Calculated properties

At the DFT-PBEsol level, an isolated sheet of Si2Te3 shows a density of states within about 0.4 eV of the Fermi level of 0.340 states/eV per atom.
According to DFT-r2SCAN, a neutral missing germanium atom (v_Ge) (site 5 of 8) in monoclinic Sn7SiGe8 in Cm (48-atom simulation cell) (remark: doubtful: a label or description may not fit the structure that was computed) has a density of states within about 0.4 eV of the Fermi level of 0.172 states/eV per atom.
At the HISS level, C substituting for Se in Zr3Se2 in I4/mmm (10% C) shows a density of states within about 0.4 eV of the Fermi level of 0.313 states/eV per atom.
According to DFT-HSE06, trigonal Co5IrRu4 in P3m1 (remark: doubtful: the cell isn't fully relaxed) has a density of states within about 0.4 eV of the Fermi level of 0.440 states/eV per atom, a spin polarisation near the Fermi level of 7.53 % and a largest spin moment on one atom of 2.307 μB.
According to rMS-RPBEl, tetragonal SnSc2Zr in P4/mmm has a density of states within about 0.4 eV of the Fermi level of 1.315 states/eV per atom and an energy of mixing from Sc3Sn and Zr3Sn in the Pm-3m structure of 15.29 meV/atom.
At the DFT-r2SCAN level, a neutral H interstitial in Ca2SnBiO6 in R3 (30-atom cell) shows a density of states within about 0.4 eV of the Fermi level of 0.061 states/eV per atom.
According to HISS, trigonal AlW4NbN6 in P3m1 has a density of states within about 0.4 eV of the Fermi level of 0.502 states/eV per atom.
According to DFT-HSE06, a tantalum-on-vanadium substitution (Ta_V) in cubic V2Y2O7 in Fd-3m (1 of 8 replaced) has a density of states within about 0.4 eV of the Fermi level of 0.021 states/eV per atom, a spin polarisation near the Fermi level of 99.98 %, a net spin moment of the cell of 8 μB and a largest spin moment on one atom of 1.491 μB.
According to DFT-r2SCAN, full-Heusler AlCo2Mn has a density of states within about 0.4 eV of the Fermi level of 0.740 states/eV per atom, a spin polarisation near the Fermi level of 24.56 % and a largest spin moment on one atom of 2.919 μB.
At the DFT-HSE06 level, a titanium-on-tungsten substitution (Ti_W) in cubic Mo2WNb in F-43m (1 of 8 replaced) shows a density of states within about 0.4 eV of the Fermi level of 0.463 states/eV per atom.
According to DFT-PBEsol, a neutral Ca vacancy (next to 5 Ag, 6 Ca and 3 Rh) in Ca4RhAg3 in R-3m (32-atom cell) has a density of states within about 0.4 eV of the Fermi level of 0.453 states/eV per atom.
At the DFT-PBEsol level, Ni substituting for Cu (site 1 of 2) in Cu3AsS4 in Pmn21 (1 in 12) shows a density of states within about 0.4 eV of the Fermi level of 0.315 states/eV per atom.
At the vdW-DF-C09 level, hexagonal Ga3RhY2 in P63/mmc shows a density of states within about 0.4 eV of the Fermi level of 0.633 states/eV per atom.
According to HISS, trigonal Nb5TaC6 in P-3m1 has a density of states within about 0.4 eV of the Fermi level of 0.262 states/eV per atom.
At the DFT-HSE06 level, a molybdenum-on-vanadium substitution (Mo_V) in monoclinic VTi4Ge3 in C2/c (1 of 4 replaced) shows a density of states within about 0.4 eV of the Fermi level of 0.469 states/eV per atom.
According to DFT-HSE06, a neutral tungsten antisite on the aluminum site (W_Al) (next to 9 Al and 3 W) in triclinic Al5W in P-1 (36-atom simulation cell) has a density of states within about 0.4 eV of the Fermi level of 0.207 states/eV per atom.
At the DFT-HSE06 level, a neutral missing tellurium atom (v_Te) (next to 1 Hf and 2 Ti) in a sheet of TiHf2Se2Te4 (27-atom simulation cell) shows a density of states within about 0.4 eV of the Fermi level of 0.185 states/eV per atom.
According to DFT-HSE06, tetragonal Sn2IrRhBa in P4/nmm has a density of states within about 0.4 eV of the Fermi level of 0.520 states/eV per atom.
According to vdW-DF2, FeNiGe4 in Cmmm has a density of states within about 0.4 eV of the Fermi level of 0.375 states/eV per atom, a spin polarisation near the Fermi level of 13.19 % and a largest spin moment on one atom of 0.828 μB.
At the rVV10 level, a neutral missing cobalt atom (v_Co) in tetragonal Al3PdCo2 in P4/mmm (24-atom simulation cell) shows a density of states within about 0.4 eV of the Fermi level of 0.490 states/eV per atom.
According to DFT-r2SCAN, an arsenic-on-tellurium substitution (As_Te) in kotulskite (PdTe) (1 of 24 replaced) (remark: doubtful) has a density of states within about 0.4 eV of the Fermi level of 0.415 states/eV per atom.
According to HISS, a neutral tantalum antisite on the tungsten site (Ta_W) in rhombohedral W2Ta5 in R-3m (28-atom simulation cell) has a density of states within about 0.4 eV of the Fermi level of 0.741 states/eV per atom.
At the optB88-vdW level, tetragonal Bi3AuCa4 in P4/mmm shows a density of states within about 0.4 eV of the Fermi level of 0.328 states/eV per atom.
At the DFT-PBEsol level, hexagonal Pt3Hf5 in P63/mcm shows a density of states within about 0.4 eV of the Fermi level of 0.888 states/eV per atom.
At the AM05 level, a neutral missing tantalum atom (v_Ta) (6-fold site) in hexagonal InTa3B2 in P63/mmc (36-atom simulation cell) shows a density of states within about 0.4 eV of the Fermi level of 0.376 states/eV per atom.
According to DFT (LDA), a gold-on-rhodium substitution (Au_Rh) (next to 5 Pt and 7 Rh) in monoclinic Pt5Rh7 in C2/m (1 of 21 replaced) has a density of states within about 0.4 eV of the Fermi level of 1.547 states/eV per atom.
According to DFT-PBEsol, a neutral missing indium atom (v_In) (site 3 of 3) in tetragonal Sn3In5 in P4/mmm (32-atom simulation cell) (remark: doubtful) has a density of states within about 0.4 eV of the Fermi level of 0.473 states/eV per atom.
At the DFT-PBEsol level, a neutral nickel antisite on the rhodium site (Ni_Rh) (site 1 of 3) in tetragonal Ni2Rh5 in I4/mmm (35-atom simulation cell) shows a density of states within about 0.4 eV of the Fermi level of 1.595 states/eV per atom, a spin polarisation near the Fermi level of -8.84 %, a net spin moment of the cell of 4.901 μB and a largest spin moment on one atom of 0.434 μB.
According to DFT (LDA), a boron-on-tellurium substitution (B_Te) in NaCl-type GaTe (12.5% B-doped) has a density of states within about 0.4 eV of the Fermi level of 0.314 states/eV per atom.
According to DFT-r2SCAN, an antimony-on-silicon substitution (Sb_Si) (site 5 of 10) in monoclinic Si5C in Cm (10% Sb-doped) has a density of states within about 0.4 eV of the Fermi level of 0.193 states/eV per atom.
At the DFT-HSE06 level, rhombohedral Pt3Hf2Mg2 in R3m shows a density of states within about 0.4 eV of the Fermi level of 0.192 states/eV per atom.
At the DFT-r2SCAN level, neutral interstitial gallium (Ga_i) in tetragonal Ga4AgBa2Ge3 in P-4m2 (30-atom simulation cell) shows a density of states within about 0.4 eV of the Fermi level of 0.309 states/eV per atom.